Computed values

* β-Si3N4(0001) substrate with reactive-site densities of 6.0 NH2/nm² and 6.0 NH/nm², reaction N-SiHCl2* + NH2 → N-SiHCl(NH2)* + Cl (ligand's substitution by a radical; following N-H* + SiHCl3 → N-SiHCl2* + HCl; the grafted Si is bonded to one NH of the surface), 1.50 nm² surface cell: transition-state theory on RPBE//r²SCAN+rVV10 (remark: not checked against measurements; a barrierless path may exist; a higher saddle may lie on the way; a lower path may exist; an electron probably moves on adsorption; the surface has already gained unpaired spins) log10 k_ads→TS (k in s⁻¹) at 100 °C 0.8, log10 k_ads→TS (k in s⁻¹) at 200 °C 3.5, log10 k_ads→TS (k in s⁻¹) at 300 °C 5.3, log10 k_ads→TS (k in s⁻¹) at 400 °C 6.5
* freestanding (011)-oriented ZrO2 thin film 12 cation layers thick, cut from the ferroelectric orthorhombic Pca2_1 phase, polar axis: c, adsorbates: none: r²SCAN+rVV10 (remark: not checked against measurements; it may have no barrier to the lower form; only metastable) ⟨d_bond⟩ in cation layer 7 from the P+ face 2.132 angstrom, ⟨d_bond⟩ in cation layer 8 from the P+ face 2.135 angstrom, ⟨d_bond⟩ in cation layer 9 from the P+ face 2.130 angstrom, ⟨d_bond⟩ in cation layer 10 from the P+ face 2.133 angstrom, ⟨d_bond⟩ in cation layer 11 from the P+ face 2.133 angstrom, ⟨d_bond⟩ in cation layer 12 from the P+ face 2.091 angstrom
* gaseous ZnEt(NMe2), name: (dimethylamido)(ethyl)zinc: binary-encounter-Bethe (BEB) theory on G0W0 levels//ωB97X-D3(BJ) (remark: not checked against measurements) Maxwellian-averaged ionization rate coefficient at an electron temperature of 2 eV 6.7e-16 m³/s, Maxwellian-averaged ionization rate coefficient at an electron temperature of 3 eV 4.4e-15 m³/s, Maxwellian-averaged ionization rate coefficient at an electron temperature of 5 eV 2.5e-14 m³/s, Maxwellian-averaged ionization rate coefficient at an electron temperature of 10 eV 1.2e-13 m³/s
* (101) surface of α-cristobalite SiO2 with 4.9 Q³ silanols/nm², band of the bend of OH bonded to Si (mixed with the Si-O stretch of OH bonded to Si; motion of the slab's own bonds; the 3rd highest in wavenumber of 3 such; 3 modes per cell) at the reacting site after the step O-H* + RuCpEt(CO)2 → O-Ru(C5H5)(CO)2* + C2H6, cell area 1.6 nm²: r²SCAN+rVV10 (remark: the product may have lower forms) portion of the band attributable to the stated motion 48 %
* cubic Y2O3 (space group Ia-3), F on O's site next to Ge on Y's site, charge -1, spin 1/2, on the Y site with 6 O at a mean 2.28 Å, about C1 symmetry, nucleus: Y with 6 O at 2.28 to 2.32 Å, 3.29 Å from the atom with the most spin: r²SCAN on HSE06 geometries (remark: the isotropic part lacks core polarization) isotropic hyperfine constant a of yttrium-89 1.89 MHz, ⁸⁹Y uniaxial hyperfine constant (A∥ − a_iso)/2 -0.73 MHz
* Si–N bond cleavage by aqueous H2PO4⁻ in the silicon nitride cluster model Si(OH)2F-NHSiH3, associative attack at 1 molar etchant, with 3 more water molecules included explicitly: B3LYP-D4/C-PCM (remark: this method missed its lab check; ωB97M-V's Si-N barriers are far below those from measured etch rates) ΔG(lower → upper point) at T = 25 °C using the barrier-determining pair from ωB97M-V 34.1 kJ mol⁻¹
* elementary step *Hf(NH)Br3 → *Hf(HBr)NBr2 on the Hf/N-terminated (100) surface of HfN: rev-vdW-DF2 (remark: this method missed its lab check) E_a from the adsorbed reactant 3.26 eV
* Si(100)-(2×1) with coadsorbed NH2 and H (one pair per dimer, all NH2 along one edge of the dimer row), band of the Hf-N stretch of NH bonded to Hf and Si (one mode per cell) at the reacting site after the step N-H* + Hf(NEtMe)4 → N-Hf(NEtMe)3* + HNEtMe, cell area 1.2 nm²: GGA-PBEsol (remark: the product may have lower forms) average length of the bonds undergoing the stretching vibration 2.115 angstrom
* V_O with added S near the a-ZrO2/a-Al2O3 interface, 0.1 Å deep in a-Al2O3, measured from interface 1: HSE (remark: one site in one model) net spin moment, q = +3 1 μ_B, shortest bond length of the S atom, to O, charge state +3 1.572 angstrom, q_IAO(S), charge state +3 0.51 e, largest Hirshfeld atomic magnetic moment, on S, in charge state +3 0.53 μ_B
* amorphous In-Ga-Zn-O (In:Ga:Zn = 2:3:1), H atom (neighbours Ga at 1.55 Å (which has 3 O), In at 2.19 Å (3 O); nearest O at 2.56 and 2.67 Å; H at 2.19 Å) at an O vacancy holding two H (charge 0; as two H on metals; the missing O was bonded to 1 In and 2 Ga; nearest metals In at 1.9 Å, Ga at 2.0 Å, Ga at 2.5 Å, Ga at 3.2 Å and Ga at 3.6 Å): LAK on r²SCAN geometries (remark: such values missed their lab check, which had only other elements; a learned potential made the glass; includes a lasting rearrangement of the glass) nuclear quadrupole coupling constant C_Q of ²H 0.087 MHz, quadrupolar asymmetry parameter η_Q 0.15
* gas-phase dissociation Cu(nacnac)(NCMe) → Cu(NCMe) + nacnac, NCMe: acetonitrile, nacnac: N,N'-dimethyl-2,4-pentanediiminato: B2GP-PLYP-D3(BJ)//ωB97X-D3(BJ) (remark: not checked against measurements; spin-contaminated) BDE at 0 K 4.49 eV
* aqueous-phase oxidation by peroxyacetic acid of the Si-Si bond in silicon modeled as a Si(OH)3-SiH(SiH3)2 cluster, 3 extra explicit H2O, [etchant] = 1 M, multistep oxidation pathway: r²SCAN-D4/SMD//B3LYP-D4 (remark: this method missed its lab check; the change with temperature is unreliable) log₁₀(k_TST/s⁻¹) per bond (80 °C, [etchant] = 1 M) 2.4
* amorphous InGaO_x (In/Ga = 1/5), O atom (bonded to 1 In and 2 Ga; 2.39 Å from the defect) at an O vacancy (charge 0; the missing O was bonded to 1 In and 2 Ga; nearest metals Ga at 1.5 Å, In at 1.8 Å, Ga at 2.3 Å, Ga at 3.2 Å and Ga at 3.4 Å): r²SCAN (remark: such values missed their lab check; a learned potential made the glass) C_Q(¹⁷O) 5.55 MHz, quadrupolar asymmetry parameter η_Q 0.62
* rhombohedral LaAlO3 (space group R-3c), Hf on Al's site: r²SCAN (remark: this charge state isn't settled) nearest-neighbour Hf–O distance, charge state 0 2.01 angstrom, Hf displacement from the ideal lattice site, charge state 0 0.04 angstrom
* reaction Ti(N(CH3)2)4* → Ti(N(CH3)2)3* + N(CH3)2* on Si-terminated C54-TiSi2(111) precovered with 3.9 N(CH3)2 per nm², surface cell area 1.82 nm²: RPBE//rev-vdW-DF2 (remark: the search may have missed a lower arrangement of the layer; the reactant is unbound in this method, so this means little) E_a from the adsorbed reactant 3.32 eV
* 4H-CSi, silicon-site gold (AuSi), 4H polytype, charge 0, spin 3/2, on the hexagonal site of Si, about C3v symmetry, nucleus: Si with 4 C at 1.86 to 1.88 Å, 3.11 Å from the atom with the most spin, mean of 3 alike: HSE (remark: the isotropic part lacks core polarization) ²⁹Si isotropic hyperfine coupling constant 3.24 MHz, ²⁹Si dipolar hyperfine coupling T (A∥ = a_iso + 2T) -0.26 MHz
* pristine monoclinic WO3(001) slab after adding 2.8 HF per nm² as adsorbate, 1.08 nm² surface cell: r²SCAN+rVV10 mean QTAIM (Bader) atomic charge in the starting surface, surface O subsequently bonded to 1 added H -0.80 e, mean QTAIM (Bader) atomic charge of surface O in the modified surface, 1 added H attached -1.09 e
* TiTaN2 (titanium tantalum nitride) (space group I4_1/amd), bound F–vacancy pair, with the vacancy on the Ta site,, 6 N + 2 Ta + 1 Ti around F, one Ti displaced from its own site to a site of Ta, vacancy formation included, F reference F2(g), removed Ta reference pure Ta: PBEsol on rescaled r²SCAN geometries (remark: not checked against measurements; the real crystal is probably full of vacancies, unlike this ideal one) heat of solution without zero-point correction 0.70 eV, ΔE_sol (with r2SCAN ZPE correction) 0.75 eV
* InAl3As4 (indium aluminum arsenide) (space group P-43m), aluminum-site lead (PbAl), chemically ordered alloy: r²SCAN with HSE06 band edges (remark: spin-orbit coupling matters here, and is left out; this method missed its lab check) trap level E_t − E_v (+1/0) 1.34 eV, trap depth E_c − E_t (+1/0) 0.81 eV, trap level E_t − E_v (0/-1) 1.78 eV, trap depth E_c − E_t (0/-1) 0.37 eV
* wurtzite AlN (space group P63mc), Zr on Al's site next to Zr on Al's site, in its lowest form at each charge: r²SCAN (remark: not checked against measurements) algebraically smallest eigenvalue of P_ij, the elastic dipole tensor, in the -1 charge state with E_F at the valence-band edge (positive if the crystal expands) 6.2 eV, middle eigenvalue of the elastic dipole tensor, charge state -1, E_F at the valence band maximum (positive for lattice expansion) 34.5 eV, P_1 in the -1 charge state for E_F = E_v (elastic dipole principal values ordered P_1 ≥ P_2 ≥ P_3, positive for dilatation of the crystal) 38.7 eV
* oxygen interstitial in low-density a-InGaZnO4 with a density of 5.53 g cm⁻³, at a site where it rests at charge 0 as a peroxide ion, with O bonded to Zn at 2.00 Å, Ga at 2.05 Å, In at 2.38 Å, and O bonded to Zn at 1.97 Å, Zn at 2.11 Å: DD-PBE0 (remark: a learned potential made the glass; not checked against measurements, and a related check on crystals missed; a single hole may be bound too weakly; one site in one model; includes a lasting rearrangement of the glass) trap depth E_c − E_t (0/-1) 1.47 eV, trap depth E_c − E_t (-1/-2) 1.74 eV, trap level E_t − E_v (0/-1) 2.24 eV, trap level E_t − E_v (-1/-2) 1.97 eV
* chlorine incorporated in place of oxygen in an amorphous oxide of In, Ga and Zn in the atomic ratio 1:3:6, charge +1, as a chloride ion, with Cl bonded to Zn at 2.36 Å, Ga at 2.56 Å: r²SCAN (remark: a learned potential made the glass) wavenumber of the highest harmonic normal mode of the defect in a frozen host 247 cm-1, Bader charge q_Bader of that Cl -0.66 e
* Mg substituted for one Si atom 2.7 Å below the Si-terminated hexagonal MoSi2(10-11) surface: RPBE on rescaled rev-vdW-DF2 geometries (remark: the same calculation in rev-vdW-DF2 missed its lab check on pure metals) E_sub (Mg replacing Si, solid Mg and Si as references) 1.25 eV, energy change on moving the impurity to this site from an equivalent site 4.5 Å below the surface -0.13 eV
* solid Cr(C6H5Cl)(CO)3 (C6H5Cl has SMILES Clc1ccccc1), molecular P212121 phase with a 4-formula-unit primitive cell: rev-vdW-DF2 (remark: this method missed its lab check on differences between like compounds; probably too high, as the crystal has no thermal expansion or disorder) ΔS_sub(298 K, 1 bar) 210 J/(mol K)
* reactant complex (RC) for MoI4 + HN(CH3)2 → Mo(N(CH3)2)I3 + HI (protolysis, gas phase), total spin 1: ωB97X-D3(BJ) H-I bond distance (bond that forms during the reaction) 3.19 angstrom, Mayer bond order of the H–I bond formed in the reaction 0.00
* alpha-Al2O3 (space group R-3c), carbon–germanium defect pair (CAl–GeAl), lowest formation energy configuration for each q: r²SCAN (remark: not checked against measurements) lowest eigenvalue of the elastic dipole tensor in charge state 0 (positive for lattice expansion) 0.4 eV, intermediate eigenvalue of the elastic dipole tensor in charge state 0 (positive for lattice expansion) 0.4 eV, largest principal value of the elastic dipole tensor in charge state 0 (positive for lattice expansion) 6.0 eV
* C2SiTi3 (space group P6_3/mmc), tantalum diffusion via vacancies, initial configuration Ta on Si site plus V(Si), ground-state pair has Ta shifted to the Ti site: PBEsol on r²SCAN geometries (remark: the same calculation in r2SCAN missed its lab check; diffusion in real samples may be far faster) E_a for diffusion, equilibrium c_v, vs. bulk Si 3.51 eV
* NbSi2 (space group P6222), Ta on Nb's site: optB86b-vdW on r²SCAN geometries (remark: not checked against measurements) defect formation energy of dissolved Ta, chemical potentials fixed by bulk Ta and bulk Nb 0.22 eV
* [Pt(C2H6NO)(H2O)2]⁺(aq), square planar, singlet, ligand bound by 1 alcohol O and 1 amine N; ligand, in any protonation state: ethanolamine: ωB97M-V/SMD//B3LYP-D4 with no outer waters q_IAO(Pt) 0.82 e, intrinsic atomic orbital charge on the ethanolamine ligand -0.21 e, mean IAO partial charge on the H₂O ligands 0.20 e, q_IAO(most positive H) 0.449 e
* wurtzite GaN (space group P6_3mc), iron–magnesium defect pair (FeGa–MgGa), charge -1, spin 5/2, about Cs symmetry, nucleus: Ga with 4 N at 1.91 to 1.96 Å, 3.16 Å from the atom with the most spin, mean of 2 alike: HSE (remark: the isotropic part lacks core polarization) A_iso(⁶⁹Ga) 8.51 MHz, b(⁶⁹Ga) (axial hf term, A∥ = a + 2b) 1.35 MHz
* hydroxylated monoclinic HfO2(001), with 7.6 bridging OH per nm², C atom (in C12H29N3Ta; bonded to 2 H, N and C; one of 4 alike) of the adsorbed product of the step O-H* + Ta(NtBu)(NEt2)3 → O-Ta(NtBu)(NEt2)2* + HNEt2, coverage 0.95 per nm²: r²SCAN on r²SCAN+rVV10 geometries (remark: the product may have lower forms) ground-state QTAIM charge of C 0.39 e, Bader charge on core-ionised C, counting the hole's positive charge -0.75 e, Bader electrons gained by the adsorbate upon core-hole creation (overestimates the charge transfer) 0.15, peak-to-peak variation of the initial-state carbon 1s shift among like atoms 0.42 eV
* the aqueous cleavage of the Si-O bond of SiH2(GeH3)-OH (a cluster model of SiGe) by HF with H3O⁺, 3 further explicit waters, etchant at 1 mol/L, its parts already together, associative path: ωB97M-V/SMD//B3LYP-D4 (remark: this method missed its lab check; the change with temperature is unreliable) largest free energy barrier at 80 °C measured from the reactants or any preceding minimum 55.8 kJ mol⁻¹, per-bond log10 TST rate (rate in s⁻¹) for 1 M preassociated etchant at T = 80 °C 4.6